(cyclopentadienyl)tris(dimethylamido)hafnium adsorbed on a full inhibitor layer of thiophene (bound by thiophene → C4H3S* + ½ H2; 4.7 per nm²) on bare Cu(111) (1.48 nm² cell) was studied in transition-state theory on optB88-vdW//r2SCAN+rVV10 (remark: not checked against measurements; with estimated vibrations), where its log10 of the rate constant of molecular desorption in s⁻¹ (150 °C) equals 10.6 and its log10 of the rate constant of molecular desorption in s⁻¹ (250 °C) equals 12.2. Within r2SCAN+rVV10, dicarbonyl(cyclopentadienyl)cobalt adsorbed on a full inhibitor layer of acetylacetone (enol) (bound by Hacac → C5H7O2* + ½ H2; 2.7 per nm²) on clean (0001) facet of Co (1.47 nm² supercell) (remark: not checked against measurements) is found to have a molecular adsorption energy (negative if bound) of -0.57 eV. Within transition-state theory on rev-vdW-DF2//r2SCAN+rVV10, the reaction O-H* + Hf(OiPr)4 → O-Hf(OiPr)3* + iPrOH (Hf(OiPr)4 = tetraisopropoxohafnium) on TiN(111), with a full layer of O in the places of the next N, and H on one O in three (1.62 nm² cell, gas at 10 Pa) (remark: this method missed its lab check on sticking probabilities; a lower path may exist) is found to have a log10 of the net rate per site in s⁻¹, ignoring competing reactions (150 °C) of 3.1, a log10 of the net rate per site in s⁻¹, ignoring competing reactions (250 °C) of 4.0, a log10 of the net rate per site in s⁻¹, ignoring competing reactions (350 °C) of 4.0 and a log10 of the net rate per site in s⁻¹, ignoring competing reactions (450 °C) of 4.0. The reaction [C5H6O2]H* + CoCp2 → [C5H6O2]Co(C5H5)* + CpH (CoCp2 = bis(cyclopentadienyl)cobalt) at a full inhibitor layer of acetylacetone (enol) (bound by Hacac → C5H7O2* + ½ H2; 2.5 per nm²) on bare Ru(0001) (1.57 nm² cell, gas at 10 Pa) was studied in transition-state theory on optB88-vdW//r2SCAN+rVV10 (remark: not checked against measurements; with estimated vibrations), where its log10 of the rate constant of the reaction from the adsorbed state in s⁻¹ (250 °C) equals -6.9. The reaction Mo(CO)3(cht·H)* + H2 → MoH(CO)3(cht·H)* + H* (with that H on an atom that held the fragment) on amorphous TiO2 surface with 4.1 OH per nm², after Mo(cht)(CO)3 adsorption via H transfer from O-H* to cht, giving O-Mo(CO)3(cht·H)* (1.46 nm² supercell) was studied in r2SCAN+rVV10 (remark: not checked against measurements; a higher saddle may lie on the way; one patch of a glass that a learned potential made), where its activation barrier (from the adsorbed state) equals 1.12 eV and its transition-state energy (relative to the separated reactants) equals 0.99 eV. Within r2SCAN+rVV10, the reaction RuH(dmpd)* + H2 → RuH2* + Hdmpd on Si(100)-(2×1), with one H on each dimer atom, carrying the product of Si-H* + Ru(dmpd)2 → Si-Ru(dmpd)* + Hdmpd (with further changes of bonds) (1.18 nm² cell) (remark: not checked against measurements; a higher saddle may lie on the way; other bonds change too; the precursor's own reaction is doubtful) is found to have a transition-state energy (relative to the separated reactants) of 0.94 eV. Within transition-state theory on rev-vdW-DF2//r2SCAN+rVV10, the reaction O-H* + Ru(tmm)(CO)3 → O-Ru(CO)3(tmm·H)* (Ru(tmm)(CO)3 = tricarbonyl(trimethylenemethane)ruthenium) at a full inhibitor layer of 3-hexyne (bound by hexyne + H* → C6H11*; 2.8 per nm²) on native oxide of Co metal (wurtzite CoO(0001) model, 5.7 bridging OH groups per nm²) (1.40 nm² surface unit cell, gas-phase pressure of 10 Pa) (remark: not checked against measurements; from a constrained structure, not a true saddle; this method nearly closes the oxide's gap; with estimated vibrations) is found to have a Arrhenius activation energy of the reaction from the adsorbed state (250 °C) of 3.69 eV, a log10 of the rate constant of the reaction from the adsorbed state in s⁻¹ (250 °C) of -22.7 and a log10 of the reaction probability per collision (250 °C) of -38.3. (cyclopentadienyl)indium adsorbed on a full inhibitor layer of aniline (bound by aniline → C6H6N* + ½ H2; 2.6 per nm²), less one molecule per cell, on clean (110) facet of Mo (1.54 nm² supercell) was studied in transition-state theory on optB88-vdW//r2SCAN+rVV10 (remark: not checked against measurements; with estimated vibrations), where its Arrhenius activation energy of molecular desorption (250 °C) equals 1.68 eV, its log10 of the rate constant of molecular desorption in s⁻¹ (150 °C) equals -2.5, its log10 of the rate constant of molecular desorption in s⁻¹ (250 °C) equals 1.3 and its log10 of the rate constant of molecular desorption in s⁻¹ (350 °C) equals 3.9. Within r2SCAN+rVV10, the reaction Ru(EtCp)2 → C14H17Ru* + H* (by C-H scission, and then H2O leaves to the gas; Ru(EtCp)2 = bis(ethylcyclopentadienyl)ruthenium) at a full inhibitor layer of pyridine (bound by pyridine → pyridine*; 1.9 per nm²) on OH-terminated disordered RuO2 layer on Ru(0001) at 3.8 OH/nm², modelling native ruthenium oxide (1.57 nm² supercell) (remark: one patch of a glass that a learned potential made; the reference layer relaxed to a lower form) is found to have a reacting H-O distance at the transition state of 1.35 Å, a reacting C-H distance at the transition state of 1.28 Å and a reacting C-Ru distance at the transition state of 2.43 Å. Within transition-state theory on optB88-vdW//r2SCAN+rVV10, the reaction MoCl5 → MoCl4* + Cl* on aminated monoclinic HfO2(001), with 3.8 bridging NH2 and 3.8 bridging OH per nm² (1.06 nm² cell, gas at 10 Pa) (remark: r2SCAN+rVV10 missed its lab check on sticking probabilities; a higher saddle may lie on the way; an unconfirmed saddle; the adsorbed molecule has a nearly broken bond; the product can fall back, so it assumes a further step that takes 1 s; the saddle may be that of another motion; the slab has a lower form; with estimated vibrations) is found to have a log10 of the net rate per site in s⁻¹, ignoring competing reactions (150 °C) of 0.2, a log10 of the net rate per site in s⁻¹, ignoring competing reactions (250 °C) of 0.2, a log10 of the net rate per site in s⁻¹, ignoring competing reactions (350 °C) of -1.0 and a log10 of the net rate per site in s⁻¹, ignoring competing reactions (450 °C) of -2.7. The reaction N-H* + Ir(MeCp)(chd) → N-Ir(MeCp)(chd·H)* (Ir(MeCp)(chd) = (1,3-cyclohexadiene)(methylcyclopentadienyl)iridium) on amorphous Si3N4 surface with 4.3 NH2 nm⁻² and 4.3 NH nm⁻² (1.16 nm² supercell) was studied in optB88-vdW//r2SCAN+rVV10 (remark: r2SCAN+rVV10 missed its lab check on barriers; its edge-sharing tetrahedra may be unusually reactive; one patch of a glass that a learned potential made; the saddle may be that of another motion; the slab has a lower form), where its activation barrier (from the adsorbed state) equals 1.92 eV and its transition-state energy (relative to the separated reactants) equals 0.84 eV. Within transition-state theory on rev-vdW-DF2//r2SCAN+rVV10, MoCl5 adsorbed on a full inhibitor layer of butanethiol (bound by BuSH → C4H9S* + H*; 4.4 per nm²), less one molecule per cell, on clean (010) surface of orthorhombic NiSi (Pnma, b < a and b < c) (1.13 nm² surface unit cell, gas-phase pressure of 10 Pa) (remark: not checked against measurements; the reference layer relaxed to a lower form; the slab has a lower form; with estimated vibrations) is found to have a log10 of the equilibrium fractional coverage by the intact molecule, ignoring reactions (400 °C) of -2.8. Within r2SCAN+rVV10, the reaction C4H11O3Si* + H2 → Si(nBu)(OH)3 + H* at a full inhibitor layer of butyltrihydroxysilane (bound by Si(nBu)(OH)3 → SiC4H11O3* + H*; 2.8 per nm²) on methylated amorphous SiO2 with 2.8 Si-CH3/nm² and 1.4 OH/nm² (model of SiOCH) (1.45 nm² supercell) (remark: one patch of a glass that a learned potential made; the slab may have a lower form) is found to have a Bader charge of the reacting Si atom at the transition state of 3.17 e and a Bader charge of the reacting O atom at the transition state of -1.57 e. The reaction Ru(tmm)(CO)3 → Ru(tmm)(CO)2* + CO (Ru(tmm)(CO)3 = tricarbonyl(trimethylenemethane)ruthenium) on amorphous MoO3 slab with a surface OH density of 4.1 per nm², modeling the native oxide on molybdenum (1.46 nm² supercell) was studied in HSE06-D3(BJ)//r2SCAN+rVV10 (remark: r2SCAN+rVV10 missed its lab check on barriers; an approximate top, which may be no true saddle; its electronic state is in doubt; one patch of a glass that a learned potential made), where its activation barrier (from the adsorbed state) equals 1.75 eV and its transition-state energy (relative to the separated reactants) equals 1.03 eV. Within rev-vdW-DF2//r2SCAN+rVV10, the reaction O-H* + Hf(NEtMe)4 → O-Hf(NEtMe)3* + HNEtMe (Hf(NEtMe)4 = tetrakis(ethylmethylamido)hafnium) on 4H-SiC(0001), with one OH on each top Si atom (1.80 nm² cell) (remark: not checked against measurements; on the hexagonally stacked one of this polytype's two terraces) is found to have a reaction energy (from the separated reactants to the separated products) of -1.23 eV and a reaction energy (from the separated reactants to the separated products, with the surface annealed) of -1.63 eV. Within transition-state theory on r2SCAN+rVV10, MoCl5 adsorbed on a full inhibitor layer of phenylphosphonic acid (bound by PhPO3H2 → PC6H6O3* + ½ H2; 2.0 per nm²) on clean (110) facet of W (1.48 nm² surface unit cell, gas-phase pressure of 10 Pa) (remark: not checked against measurements; the adsorbed precursor is ionized, so this holds only at about one per cell; with estimated vibrations) is found to have a log10 of the equilibrium fractional coverage by the intact molecule, ignoring reactions (400 °C) of 0.0.